Computed values

Task: estimate the rev-vdW-DF2 result for CH3CH2CH2C* on Rh(100).
Answer: shortest interfacial C–Rh bond, adsorbate C to surface Rh 2.10 Å and longest C-C bond length in the adsorbate 1.54 Å